Computed values

Crystal; Space group; Method; Result
KFe(SO4)2·H2O; P21/m, #11; r²SCAN+U; "average on-site force constant of K 34 N/m; average on-site force constant of Fe 265 N/m; average on-site force constant of H 270 N/m; average on-site force constant of S 1215 N/m; average on-site force constant of O 389 N/m"
AgGaSnSe4 (silver gallium tin selenide); I-4, #82; r²SCAN+rVV10; "average on-site force constant of Ag 52 N/m; average on-site force constant of Ga 151 N/m; average on-site force constant of Sn 192 N/m; average on-site force constant of Se 122 N/m"
Ag6GeO4(SeO4); I41/amd, #141; r²SCAN; "average on-site force constant of Ag 85 N/m; average on-site force constant of Ge 521 N/m; average on-site force constant of Se 878 N/m; average on-site force constant of O 226 N/m"
LuGaO3 (lutetium gallium oxide); P63cm, #185; r²SCAN; "average on-site force constant of Lu 264 N/m; average on-site force constant of Ga 285 N/m; average on-site force constant of O 209 N/m"